DFT results

NbTiSe4 (space group Cmmm) was studied in GFN1-xTB (tight binding), where its electronic DOS in a window of about ±0.2 eV centered on the Fermi energy equals 1.443 states/eV per atom.
Within N12-SX, LiCo2IO6 (space group R3) (+1.5% biaxial strain in the (10-10) plane) is found to have a theoretical minimum direct band gap of 2.536 eV.
Within optB88-vdW, WZnSi2 (space group I-4m2) is found to have an electronic DOS in a window of about ±0.2 eV centered on the Fermi energy of 0.639 states/eV per atom and an avg. Fermi velocity vF of 3.982 10⁵ m/s.
Within r2SCAN+D3(BJ), C36H30S6 (space group P-1) is found to have a V/N of 10.5 A^3/atom.
Within PBEsol, ordered HgS0.5Te0.5 (space group I-42d) is found to have a volumetric mass density of 7.830 g/cm^3, a ⟨dNN⟩ of 2.629 Å, a cell parameter a of 6.207 Å, a unit-cell edge length c of 12.35 Å and an average nearest-neighbor distance at the 4-coordinate Hg site of 2.688 Å.
Within WC, Ag2MgSiO4 (space group I-4) (under 4 GPa pressure) is found to have an electron band mass of 0.36 m₀.
Within optPBE-vdW, U2Pt2Sn (space group P4/mbm) is found to have an electronic DOS in a window of about ±0.2 eV centered on the Fermi energy of 2.352 states/eV per atom, a spin polarisation in the vicinity of the Fermi level of 71.28 % and a maximum local spin moment of 1.837 μB.
Within PBEsol, Cu2TiN2 (space group P-3m1) (remark: without LO-TO splitting) is found to have a highest phonon wavenumber at q = 0 (without LO–TO splitting) of 575 1/cm.
Ta5W3N6 (space group C2/m) was studied in HSE12+SOC, where its theoretical energy gap equals 0.00 eV.
Within PET-OMat-S (machine-learned potential), MgCo4Ga3 (space group R-3m) is found to have a bulk modulus B0 of 155 GPa.
BeCu2GeSe4 (space group I-42m) was studied in MS0 (remark: doubtful: the gap is so narrow that the bands may be crossed or inverted), where its theoretical minimum direct band gap equals 0.079 eV.
Within r2SCAN, BeHg3SeTe3 (space group Amm2) (under 3 GPa pressure) is found to have a longest Be bond length in the first coordination shell of 2.510 Å and a dilatation ΔV/V of -5.535 %.